DFT (r2SCAN) run on (201)-oriented Ti2Cr2C3 surface in C2/m finished: work function φ = 4.11 eV
DFT-PBEsol run on (11-26)-oriented BaCu4As2 surface in R-3m finished: work function φ = 3.63 eV
DFT (r2SCAN) run on (012)-oriented Fe2Ni5Ga surface in Fmmm finished: work function φ = 4.90 eV
DFT (r2SCAN) run on (102)-oriented FeRh6Al3 surface in P2_1/m finished: work function φ = 4.43 eV
DFT-PBEsol run on (0001)-oriented Hf5Ge3 surface in P6_3/mcm finished: work function φ = 3.57 eV
RPBE run on (010)-oriented Cd2InBi5 surface in Cm finished: work function φ = 4.06 eV
DFT (r2SCAN) run on NbNi2B2 in Pmmn, (110) surface finished: work function φ = 4.63 eV
DFT (r2SCAN) run on NaLi6Au5 in Immm, (103) surface finished: work function φ = 2.75 eV